clean Ir(111) surface, surface Ir atom (bonded to 9 Ir, and to I of the adsorbate; 0.1 Å above the adsorbate-free surface's top heavy atom) beside intact adsorbed HI, adsorption density 0.98 nm⁻² by r2SCAN on r2SCAN+rVV10 geometries (remark: at best metastable, as a reacted form is lower) -> ground-state QTAIM charge of Ir -0.09 e, final-state partial charge on Ir from Bader analysis, including the charge of the core hole -0.23 e